quartz (SiO2) (space group P3_221), P-O pair (P(Si)–O(i)), ground-state structure at each charge state q by r²SCAN (remark: not checked against measurements) → relaxation volume (charge -1, Fermi level at the valence band top) 19.3 Å³, relaxation volume (charge -1, Fermi level at the conduction band bottom) 4.4 Å³, slope of the formation energy with tensile biaxial strain in the (001) plane (charge -1, Fermi level at the valence band top) -150 meV/%, slope of the formation energy with tensile strain under uniaxial stress along [100] (charge -1, Fermi level at the valence band top, minimum over orientations) -75 meV/%, slope of the formation energy with tensile strain under uniaxial stress along [100] (charge -1, Fermi level at the valence band top, maximum over orientations) -54 meV/%
substitutional F at the O site in low-density amorphous InGaZnO4 (ρ = 5.24 g/cm³), on a host O site, original nearest neighbours Ga (1.81 Å), Ga (1.85 Å) and Zn (2.01 Å) by HSE06 (remark: a learned potential made the glass; not checked against measurements; one site in one model; may include the glass's own relaxation; the ion has left its site, so it's more like an interstitial near a neutral vacancy) → transition level below conduction band (+1/-1) -0.56 eV
silicon (100) surface, 2×1 dimer reconstruction, with one hydrogen atom on each dimer atom, reaction [C4H10O3P]* + Ru(tmm)(CO)3 → [C4H10O3P]Ru(tmm)(CO)2* + CO (Ru(tmm)(CO)3 = tricarbonyl(trimethylenemethane)ruthenium) at a full inhibitor layer of butylphosphonic acid (bound by BuPO3H2 + H* → PC4H10O3* + H2; 5.1 per nm²), less one molecule per cell,, 1.18 nm² supercell, gas pressure 10 Pa by transition-state theory on rev-vdW-DF2//r²SCAN+rVV10 (remark: not checked against measurements; from a constrained structure, not a true saddle; with estimated vibrations) → log10 of the net rate per site in s⁻¹, ignoring competing reactions (150 °C) -22.6, log10 of the net rate per site in s⁻¹, ignoring competing reactions (250 °C) -18.1, log10 of the net rate per site in s⁻¹, ignoring competing reactions (350 °C) -15.1
BH3 coadsorbed with acac on Ru(0001) (acac preadsorbed at 2.5 nm⁻²), 1.59 nm² cell, acac: acetylacetonate by r²SCAN+rVV10//rev-vdW-DF2 (remark: the same calculation in rev-vdW-DF2 missed its lab check on clean surfaces) → adsorption energy (negative if bound) -3.22 eV
OH-covered monoclinic HfO2(-111) (2.3 terminal OH nm⁻², 2.3 bridging OH nm⁻²), band of the O-C stretch of C bonded to Mo and O (the higher in wavenumber of 2 such; one mode per cell) at the reacting site after the step Mo(CO)6 → Mo(CO)5* + CO, A_cell = 1.3 nm² by PBEsol (remark: not checked against measurements; the product may have lower forms; rough, from few k-points) → infrared intensity (per cell, summed over both in-plane directions) 1700 km/mol
bare Mo(110) slab, MoO2Cl2 adsorbed on a full inhibitor layer of HCOOH (bound by HCOOH → CHO2* + ½ H2; 7.2 per nm²), slab cell with a surface area of 1.54 nm² by optB88-vdW//r²SCAN+rVV10 (remark: not checked against measurements; the adsorbed precursor is ionized, so this holds only at about one per cell) → molecular adsorption energy (negative if bound) -0.79 eV